{"formula": "Ni5ReO8", "sg": "Cm", "xc": "PBE+U", "lattice parameter along the a axis [Å]": 10.30, "lattice parameter b [Å]": 6.053, "c lattice constant [Å]": 6.099, "β (conventional cell) [°]": 125.2}
{"formula": "orthorhombic YSc₂N₃", "sg": "No. 71", "xc": "PET-OMAD-S (machine-learned potential)", "formation energy [eV atom⁻¹]": -1.97}